| formula | case | method | remark | quadrupole coupling C_Q of ¹⁷O [MHz] | field-gradient asymmetry η |
|---|---|---|---|---|---|
| low-density a-InGaZnO4 model with ρ = 4.75 g·cm⁻³ | O atom (bonded to 1 In, 1 Ga and 1 Zn; 3.42 Å from the defect) at an O vacancy (charge +2; the missing O was bonded to 1 Ga and 2 Zn; nearest metals Ga at 2.5 Å, Zn at 2.8 Å, Zn at 2.9 Å, In at 3.0 Å and Ga at 3.7 Å) | DFT (r2SCAN) | such values missed their lab check; a learned potential made the glass | 4.88 | 0.56 |